Calculated properties

When W (bcc) sigma-5 (310)[001] symmetric tilt boundary containing Cu (solute swapped for a W atom 2.1 Å from the plane of the boundary, one per 0.79 nm² of boundary area) is calculated with DFT (r2SCAN) (remark: this method missed its lab check), the segregation energy ΔE_seg from a bulk W substitutional site (negative if bound) is -0.38 eV.